Calculated properties

We ran RPBE on rescaled PBEsol geometries on a (701) slab of nickel in #225 (unreconstructed, vicinal to (100)) (remark: not checked against measurements) and found that its workfunction is 4.6 eV. As measured, Ni (Fm-3m) has a work function of 5.2 eV.
When a (10-11) slab of scandium in #194 (17.6 Å slab, relaxed in the 1×1 cell, cut between atomic planes 2.10 Å apart) is calculated with r2SCAN (remark: a lower, probably false magnetic state was set aside), the workfunction is 3.4 eV. Experiment gives Sc (phase not stated) a work function of 3.5 eV (polycrystal, preferred literature value).